Calculated properties

crystal; space group; system; theory; remark; static permittivity; lab value
potassium sulfhydrate; P21/m; +1.2% biaxial strain in the (001) plane; DFT-PBEsol; -; 7.0; -
wolframite-type scandium orthotantalate; -; -1% uniaxial strain along [010]; DFT-PBEsol; -; 23.7; -
hafnium(IV) sulfide; C2/m; -; DFT-PBEsol; doubtful; 34.8; HfS2 (P-3m1): static permittivity = 23.1 (in the basal plane, infrared reflectivity)
KGeO6I; P312; -1.2% uniaxial strain along [1-100]; r²SCAN+D3(BJ); -; 6.7; -
ordered Mg0.5Cd0.5Se0.75S0.25; P1; -; DFT-PBEsol; -; 10.1; -
ordered SrMo0.5W0.5O4; I-4; -; DFT-PBEsol; -; 9.6; -
MgZnGeSiP4; I-4; -; DFT-r2SCAN; -; 11.1; -
ZnAg2SiS4; Pc; +3% biaxial strain in the (010) plane, other dimensions held; DFT-r2SCAN; -; 10.4; -